Task: estimate the r2SCAN result for YIrPtSi₂ (P4/nmm).
Answer: N(EF) including spin-orbit coupling 0.28 per eV per atom and spin-orbit-corrected cohesive energy E_coh 6.17 eV atom⁻¹

Task: estimate the r2SCAN shifted to the HSE06 gap+SOC result for Zr₂Ni₂AlBi (I4̄2d).
Answer: static refractive index n(0) 4.64, ε_inf 21.5, real part of the complex refractive index at 589 nm 4.68, Δn (long-wavelength limit) 0.024, birefringence Δn at 589 nm 0.182 and direct absorption edge (α = 1 μm⁻¹) 0.79 eV

Task: estimate the r2SCAN+rVV10 result for C8H12CuN4O6V2 (P21/c).
Answer: volume per atom 9.8 A^3/atom

Task: estimate the r2SCAN result for La2Rh4Ge3Bi (P-4m2).
Answer: plasma energy 3.88 eV, √⟨v_F²⟩ 4.91 ×10⁵ m/s, figure of merit ρ0λ 16.5 ×10⁻¹⁶ Ω m², plasma frequency along the direction where it is lowest 2.25 eV, maximum plasma frequency 4.47 eV and best-axis ρλ 12.4 ×10⁻¹⁶ Ω m²

Q: What does r2SCAN give for La₈Mg₂Ag (C2/m)?
A: The magnesium electric field gradient (Vzz) is 0.15 ×10²¹ V/m², the Mg-site field-gradient asymmetry parameter is 0.71, the magnitude of the Mg quadrupole coupling constant is 0.702 MHz, the maximum magnesium nuclear quadrupole resonance (NQR) frequency is 0.195 MHz, the silver electric field gradient (Vzz) is -1.78 ×10²¹ V/m² and the Ag-site field-gradient asymmetry parameter is 0.71.

Q: What does r2SCAN give for Mn5Si3 (I4/mcm)?
A: The plasma energy is 2.48 eV, the √⟨v_F²⟩ is 2.51 ×10⁵ m/s, the figure of merit ρ0λ is 22.1 ×10⁻¹⁶ Ω m², the plasma frequency along the direction where it is lowest is 1.80 eV, the maximum plasma frequency is 3.47 eV and the best-axis ρλ is 12.4 ×10⁻¹⁶ Ω m².

Task: estimate the r2SCAN result for TiPd₈Sb₂ (Immm).
Answer: R at λ = 450 nm 58 %, R at λ = 550 nm 61 %, R at λ = 633 nm 62 % and R at λ = 650 nm 63 %

Task: estimate the r2SCAN result for Ho₂Cr₂C₃ (C2/m).
Answer: elastic tensor component C44 59.2 GPa, elastic tensor component C55 93.0 GPa, elastic tensor component C66 100 GPa, elastic tensor component C15 -33.5 GPa, elastic tensor component C25 11.8 GPa and elastic tensor component C35 27.7 GPa

Task: estimate the r2SCAN+U result for SrCoAsO₆ (P312).
Answer: maximum integrated spin magnetization within an atomic sphere 1.54 μB

Q: What does r2SCAN+U give for Mg₃Fe₄V₆O₂₄ (P1̄)?
A: The modulus of rigidity is 46.3 GPa, the elastic modulus is 120 GPa, the Poisson's ratio σ is 0.29, the ρ is 3.55 g cm⁻³, the B is 93.8 GPa and the universal anisotropic index is 0.32.

Task: estimate the r2SCAN result for InMo₆S₈ (R3̄).
Answer: imaginary part of the dielectric constant due to interband transitions at 3 eV 14 and imaginary part of the dielectric constant due to interband transitions at 5 eV 10

Task: estimate the HSE06 result for Zn₄P₆N₁₂Se (I4̄3m).
Answer: theoretical Eg (direct) 5.93 eV and theoretical E_gap with SO coupling 5.86 eV

Q: What does r2SCAN+rVV10 shifted to the HSE06 gap give for Cs₂NaGaP₂ (Ibam)?
A: The theoretical onset energy in excess of the band gap Eg is 0.21 eV, the direct absorption edge (α = 10 μm⁻¹) is 2.82 eV, the direct absorption coefficient at 589 nm is 0.00 per μm and the photovoltaic efficiency limit of a 0.5 μm film from direct optical transitions is 13.6 %.

Task: estimate the r2SCAN result for the 193Ir Mössbauer spectrum of SrGaIrO₅ (C2/c).
Answer: isomer shift at Ir nuclei with respect to a metallic Ir absorber -0.18 mm/s

Task: estimate the r2SCAN result for Mn₆Co₅Pt (Immm).
Answer: mean Bader atomic volume of manganese 10.5 Å³, mean Bader atomic volume of cobalt 12.6 Å³ and mean Bader atomic volume of platinum 19.1 Å³

Task: estimate the r2SCAN result for Zr8Ta (I4/mmm).
Answer: volume per atom 22.7 A^3/atom

Task: estimate the r2SCAN result for HfSnSi₂O₇ (C2).
Answer: me* (22° from [001]) 0.68 m_0, electron m* (∥ b) 1.4 m_0 and electron m* at 4° relative to [101] 3.5 m_0

Q: What does HSE06 give for ZnMn₂S₄ (Fd3̄m)?
A: The theoretical electronic band gap is 0.00 eV.

Q: What does r2SCAN+rVV10 give for Fr₄OsO₄ (I4/m)?
A: The electron density-of-states effective mass is 10 m_0, the effective density of states for electrons at T = 300 K is 8e+20 cm^-3, the energy separation to the next conduction band of the same spin is 0.54 eV, the mh* is 19 m_0, the hole density-of-states effective mass is 14 m_0 and the 300 K effective density of valence-band states NV is 1.3e+21 cm^-3.

Task: estimate the r2SCAN result for Ba(OH)Br (barium hydroxide bromide) (P6₃mc).
Answer: magnitude of the O quadrupole coupling constant 8.00 MHz, maximum oxygen nuclear quadrupole resonance (NQR) frequency 2.40 MHz, hydrogen electric field gradient (Vzz) 4.41 ×10²¹ V/m², H-site field-gradient asymmetry parameter 0.00, magnitude of the H quadrupole coupling constant 0.305 MHz and maximum hydrogen nuclear quadrupole resonance (NQR) frequency 0.228 MHz

Task: estimate the r2SCAN+SOC result for SrCa2ZnO4 (Cmcm).
Answer: valence-band spin splitting Δv 0.00 meV, k-linear spin-splitting coefficient of the valence band 0.00 eV Å, CB spin splitting 0.00 meV and spin-splitting strength α in the conduction band 0.00 eV Å

Q: What does r2SCAN give for Y₆Ag₅Al (Cmmm)?
A: The aluminum electric field gradient (Vzz) is -0.46 ×10²¹ V/m², the Al-site field-gradient asymmetry parameter is 0.87, the magnitude of the Al quadrupole coupling constant is 1.63 MHz and the maximum aluminum nuclear quadrupole resonance (NQR) frequency is 0.442 MHz.

Q: What does r2SCAN+rVV10 give for Yb(OH)₂Cl (Pnma)?
A: The electron density-of-states effective mass is 29 m_0, the effective density of states for electrons at T = 300 K is 4e+21 cm^-3, the energy separation to the next conduction band of the same spin is 0.00 eV, the mh* is 2.1 m_0, the in-plane hole effective mass is 1.7 m_0 and the hole density-of-states effective mass is 2.9 m_0.

Q: What does r2SCAN+rVV10 give for Li₂AgBr₂Cl (Cmc2₁)?
A: The valence-band separation Ev1 − Ev2 is 0.00 eV.